Computed values

crystal; case; functional; remark; result
the reaction CH2CCCCH* + O* → CHCCCCH* + OH* on Mo(110); -; RPBE//rev-vdW-DF2; -; reaction barrier referenced to the separately adsorbed reactants 1.64 eV
near-interface Sn_Ga plus F in an a-Al2O3/a-InGaZnO4 stack; in the amorphous InGaZnO4, 6.9 Å away from interface 1; HSE06; "one site in one model; includes a wider rearrangement of the stack; not checked against measurements"; "energy of reaction for passivation, atoms referenced to F2 molecules, Fermi energy at midgap of a-InGaZnO4 (negative = exothermic) -1.63 eV; reaction energy for passivating the defect with HF and liberating 1/2 H2, Fermi level at the middle of the amorphous InGaZnO4 band gap (exothermic negative) 1.27 eV"
β-ZrF4(100) slab; reaction Zr(hfac)* + F* + Hhfac(g) → Zr(hfac)2* + HF(g) at a top Zr atom (originally bonded to 6 F), 1.54 nm² slab cell; HSE06-D3(BJ)//r2SCAN+rVV10; "not checked against measurements; crowded by its periodic images"; energy of reaction for ligand uptake 0.37 eV
the gas-phase insertion VOCl3 + SiH2 → VO(SiH2Cl)Cl2; -; PW6B95-D3(BJ)//ωB97X-D3(BJ); the same calculation in ωB97M-V missed its lab check on activation energies; enthalpic barrier at 298 K from infinitely separated reactants along the singlet reaction path -36.6 kJ mol⁻¹